Calculations on a Hf atom (in a molecule with no bond to the surface; bonded to O and 11 C) of intact adsorbed Hf(MeCp)2Me(OMe) on non-crystalline SiO2 carrying 4.1 Si-CH3 terminations per nm² of surface (coverage 0.69 per nm²) with r2SCAN ΔSCF on r2SCAN+rVV10 geometries (remark: not checked against measurements; one small patch, and a learned potential made the glass; less sure for a transition metal in a compound) yield a core-level Hf 4f7/2 binding-energy shift (relative to Hf bonded to O and 11 C in gaseous Hf(MeCp)2Me(OMe)) of -0.75 eV, an initial-state part of the Hf 4f7/2 shift (relative to Hf bonded to O and 11 C in gaseous Hf(MeCp)2Me(OMe)) of -0.20 eV and a final-state (screening) part of the Hf 4f7/2 shift (relative to Hf bonded to O and 11 C in gaseous Hf(MeCp)2Me(OMe)) of -0.55 eV.
Calculations on a surface Hf atom (bonded to 6 O, and to Cl of the adsorbate; 1.6 Å below the adsorbate-free surface's top heavy atom; one of 2 alike) beside intact adsorbed TaCl5 on hydroxylated m-HfO2(-111) slab with 2.3 singly coordinated and 2.3 bridge-bonded OH groups per nm² of surface (coverage 0.76 per nm²) with HSE06 ΔSCF on r2SCAN+rVV10 geometries (remark: its lab check passed, but had no case like this; a bond of the surface opens; less sure for a transition metal in a compound) yield a core-level Hf 4f7/2 binding-energy shift (relative to the substrate's own line) of 0.23 eV.
Calculations on a Hf atom (bonded to 4 Br, and to 3 O of the surface) of intact adsorbed HfBr4 on amorphous Al2O3 with 7.2 OH groups/nm² (coverage 0.90 per nm²) with HSE06 ΔSCF on r2SCAN+rVV10 geometries (remark: not checked against measurements; one small patch, and a learned potential made the glass; the surface is metastable, as it has a lower form; a bond of the surface opens; less sure for a transition metal in a compound) yield a core-level Hf 4f7/2 binding-energy shift (relative to Hf bonded to 4 Br in gaseous HfBr4) of -1.75 eV.
Calculations on a Hf atom (in Cl2Hf; bonded to 2 Cl, and to 4 O of the surface) of the adsorbed product of the step HfCl3* → HfCl2* + Cl* (earlier: HfCl4 dissociates at its bond to Cl) on bare wurtzite ZnO(10-10) (coverage 0.75 per nm²) with PBEsol ΔSCF on r2SCAN+rVV10 geometries (remark: not checked against measurements; the product may have lower forms; less sure for a transition metal in a compound) yield a core-level Hf 4f7/2 binding-energy shift (relative to Hf bonded to 4 Cl in gaseous HfCl4) of -2.37 eV.
With PBEsol ΔSCF on r2SCAN+rVV10 geometries, we obtain for a Hf atom (in Cl2HHfO; bonded to O and 2 Cl, and to 3 O of the surface) of the adsorbed product of the step O-HfCl3* + H2O → O-HfCl2(OH)* + HCl (earlier: HfCl4 binds at O-H and loses Cl as HCl) on hydroxylated monoclinic ZrO2(-111), with 4.5 bridging OH per nm² (coverage 0.75 per nm²) (remark: not checked against measurements; the product may have lower forms; less sure for a transition metal in a compound) a core-level Hf 4f7/2 binding-energy shift (relative to Hf bonded to 4 Cl in gaseous HfCl4) of -3.22 eV.
With RPBE ΔSCF on r2SCAN+rVV10 geometries, we obtain for a Hf atom (bonded to 3 N and 5 C) of intact adsorbed HfCp(NMe2)3 on clean CoSi2(111) with the surface stacking sequence Si/Co/Si (coverage 0.91 per nm²) (remark: not checked against measurements; less sure for a transition metal in a compound) a core-level Hf 4f7/2 binding-energy shift (relative to Hf bonded to 3 N and 5 C in gaseous HfCp(NMe2)3, after adding the adsorbate-free surface's work function) of 1.24 eV.
Calculations on a Hf atom (in F5H5HfN3W; bonded to 3 N and F, and to 3 N of the surface) of the adsorbed product of the step Hf-N-H* + WF6 → Hf-N-WF5* + HF (earlier: HfCl4 binds at N-H and loses Cl as HCl, then NH3 replaces the grafted group's Cl with NH2, releasing HCl (three times)) on β-Si3N4(0001) surface with 6.0 NH2 and 6.0 NH groups per nm² (coverage 0.67 per nm²) with HSE06 ΔSCF on r2SCAN+rVV10 geometries (remark: not checked against measurements; the product may have lower forms; less sure for a transition metal in a compound) yield a core-level Hf 4f7/2 binding-energy shift (relative to Hf bonded to 4 Cl in gaseous HfCl4) of -4.42 eV.